Calculated properties

| compound | case | functional | remark | result |
|---|---|---|---|---|
| (101) surface of α-cristobalite SiO2 with a single-silanol density of 4.9 nm⁻² | C atom (in C7H9O3Ru; bonded to 2 H and 2 C) of the adsorbed product of the step O-Ru(EtCp)* + O3 → O-Ru(EtCpO3)* (earlier: Ru(EtCp)(dmpd) binds at O-H and loses dmpd as Hdmpd; dmpd = 2,4-dimethylpentadienyl), adsorption density 0.61 nm⁻² | r²SCAN+rVV10 | the product may have lower forms | shortest C–H bond 1.09 Å; C-H bond length (max) 1.10 Å; C-C bond length (min) 1.50 Å; d_max(C–C) 1.52 Å; height h above the top non-H atom of the adsorbate-free slab 2.6 Å |
| bare monoclinic HfO2(-111) | C atom (bonded to 2 H, C and S) of intact adsorbed BuSH, coverage 0.76 per nm² | r²SCAN+rVV10 | - | shortest C–H bond 1.09 Å; C-H bond length (max) 1.10 Å; internuclear distance of the carbon-carbon bond 1.52 Å; bond distance R(C–S) 1.82 Å; height h above the top non-H atom of the adsorbate-free slab 2.0 Å |
| bare β-Si3N4 (0001) surface | C atom (bonded to 2 H and 2 C; C-C 1.49 to 1.53 Å) of intact adsorbed Ru(EtCp)2, adsorption density 0.67 nm⁻² | r²SCAN+rVV10 | the surface is metastable, as it has a lower form; partly dissociated, with a bond stretched by over 18% | shortest C–H bond 1.09 Å; C-H bond length (max) 1.10 Å; height h above the top non-H atom of the adsorbate-free slab 2.9 Å |